We ran LAK on r2SCAN geometries on a Ga atom (bonded to 4 O; 2.35 Å from the defect) at interstitial H (charge -1; as a hydroxyl; nearest metals Ga at 2.3 Å, Ga at 2.6 Å, In at 2.6 Å, Ga at 2.7 Å and In at 2.7 Å) in amorphous In-Ga oxide (In:Ga = 1:1) (remark: such values missed their lab check; a learned potential made the glass; metals trap two of the electrons, and in HSE06 such forms are almost never as stable as charge +1; includes a lasting rearrangement of the glass) and found that its ⁷¹Ga quadrupolar coupling constant C_Q is -9.3 MHz.

We ran r2SCAN+rVV10 on an isolated slab with 6 metal-atom layers built from bulk ferroelectric Pca21 Hf₀.₅Zr₀.₅O₂ in the (100) orientation (polar axis c, Hf and Zr in alternate planes, 1×2 cell, bare, doped with 1 Ce for Hf per 51 Å² cell, dopants in the second cation layer at the face with the lower vacuum level before doping) (remark: not checked against measurements) and found that its mean doping-induced bond-vector change in cation layer 1 from the face with the higher pre-doping vacuum level is 0.00 Å, its mean doping-induced bond-vector change in cation layer 2 from the face with the higher pre-doping vacuum level is 0.01 Å, its mean doping-induced bond-vector change in cation layer 3 from the face with the higher pre-doping vacuum level is 0.02 Å, its mean doping-induced bond-vector change in cation layer 4 from the face with the higher pre-doping vacuum level is 0.04 Å, its mean doping-induced bond-vector change in cation layer 5 from the face with the higher pre-doping vacuum level is 0.10 Å and its mean doping-induced bond-vector change in cation layer 6 from the face with the higher pre-doping vacuum level is 0.08 Å.

We ran r2SCAN on diffusion of the pair of substitutional Cl and a vacancy on Si sites along the (112)[1-10] symmetric tilt grain boundary in C11b WSi2 (remark: not checked against measurements) and found that its migration energy along [1-10] is 1.99 eV, its migration energy along [11-1] is 3.17 eV, its minimum migration barrier over directions, relative to the bulk value is 0.42 eV and its migration barrier in the easiest direction minus the bulk's, plus the segregation energy is -2.00 eV.

We ran rev-vdW-DF2 on SiH₃CH₃* → SiH₂CH₃* + H* on Si-terminated C54-TiSi₂(111) with preadsorbed C₆H₆ at 1.7 nm⁻² (1.82 nm² surface supercell) (remark: this method missed its lab check on clean surfaces' barriers) and found that its ETS − E(separately adsorbed products) is 0.40 eV.